[DFT (r2SCAN)] BaPdSi3 (I4mm), (100) surface, 6.6 Å film: work function φ = 3.57 eV
[hybrid DFT (HSE06)] V3W (P4/mmm), Mo substituting for W, 1 in 8: mean density of states in a window of roughly ±0.4 eV centred on EF = 1.057 states/eV per atom
[DFT (r2SCAN)] InZnScMg(1 1 0) surface (F-43m), 12.0 Å film: work function φ = 4.20 eV
[HSEsol] HfRuPdGa (I-4m2), (100) surface, 6.3 Å film: work function φ = 4.23 eV